DFT results

formula  space group  case  theory  remark  result
(1 1 0)-oriented L10 iron palladium surface  -  5.7 Å film  PBE  -  DOS within ~0.2 eV of E$_{F}$ 1.002 states/eV per atom; spin polarisation near the Fermi level -72.40 %; maximum local spin moment 3.170 μ_B
(0 0 1)-oriented MnP-type palladium monosilicide surface  -  12.2 Å film  PBE  -  DOS within ~0.2 eV of E$_{F}$ 0.394 states/eV per atom
(10-10)-oriented NiFe surface  R-3m  3.6 Å film  PBEsol  -  DOS within ~0.2 eV of E$_{F}$ 1.193 states/eV per atom; spin polarisation near the Fermi level -70.47 %; maximum local spin moment 2.847 μ_B
MoSi$_{3}$C$_{4}$  P3m1  -  PBEsol  -  DOS within ~0.2 eV of E$_{F}$ 0.261 states/eV per atom; polycrystalline shear modulus in the Voigt-Reuss-Hill approximation 94.56 GPa; modulus of elasticity (Hill average) 248.3 GPa; elastic modulus C$_{11}$ 393.0 GPa; elastic modulus C$_{12}$ 140.8 GPa; elastic modulus C$_{13}$ 112.8 GPa
(0 1 0)-oriented Ti$_{2}$SiGe surface  P-6m2  5.2 Å film  PBEsol  -  DOS within ~0.2 eV of E$_{F}$ 0.931 states/eV per atom
NaCl-type indium phosphide  -  -  PBE  -  DOS within ~0.2 eV of E$_{F}$ 0.561 states/eV per atom; mean carrier speed at the Fermi energy 7.030 10⁵ m/s
(0 1 0)-oriented HfTiSi$_{2}$ surface  Pmc2$_{1}$  10.3 Å film  PBE  -  DOS within ~0.2 eV of E$_{F}$ 0.709 states/eV per atom
ε-FeSi  P213  (001) surface, 8.9 Å film  PBE  doubtful: the average over energy may be far from the value at the Fermi level itself, and can even change the other way  DOS within ~0.2 eV of E$_{F}$ 1.284 states/eV per atom
Ag$_{2}$In$_{3}$  -  (0001)-oriented film, about 12 Å thick, with Al for the outermost In  PBEsol  doubtful  DOS within ~0.2 eV of E$_{F}$ 0.432 states/eV per atom
(11-20)-oriented ZrNbN$_{2}$ surface  P-6m2  4.6 Å film  r2SCAN+rVV10  -  DOS within ~0.2 eV of E$_{F}$ 0.721 states/eV per atom
hcp Ag  P63/mmc  (0001) surface, 12.0 Å film  PBE  -  DOS within ~0.2 eV of E$_{F}$ 0.296 states/eV per atom
(1 1 0)-oriented HfTi$_{2}$N$_{3}$ surface  I4/mmm  4.4 Å film  r2SCAN+rVV10  -  DOS within ~0.2 eV of E$_{F}$ 0.477 states/eV per atom
NbN  -  (10-10) film, about 10 Å thick, with Ta for the outermost Nb  WC  -  DOS within ~0.2 eV of E$_{F}$ 0.462 states/eV per atom
Ni$_{3}$Sn  P6$_{3}$/mmc  -  PBE  doubtful  DOS within ~0.2 eV of E$_{F}$ 0.579 states/eV per atom
(0 0 1)-oriented HfTa$_{2}$C$_{3}$ surface  Immm  14.4 Å film  PBEsol  -  DOS within ~0.2 eV of E$_{F}$ 0.293 states/eV per atom
(11-20)-oriented Ru$_{4}$Co$_{3}$ surface  R-3m  6.5 Å film  r2SCAN  -  DOS within ~0.2 eV of E$_{F}$ 1.190 states/eV per atom; spin polarisation near the Fermi level -15.12 %; maximum local spin moment 1.959 μ_B